{"formula": "C dangling bond (backed by three C, a C on a Si site of the top layer) with As in place of the C near the interface of SiO2 on the polar faces of 4H-SiC (model 4)", "case": "1.1 Å deep in 4H-SiC, interface 1, Si-face (0001) 4H-SiC/SiO2", "xc": "hybrid DFT (HSE06)", "remark": "one site in one model", "net spin moment (charge state 0) [μB]": 0.00, "length of the As atom's shortest bond, to C (charge state 0) [Å]": 2.008, "intrinsic atomic orbital (IAO) charge of the As atom (charge state 0) [e]": 0.61}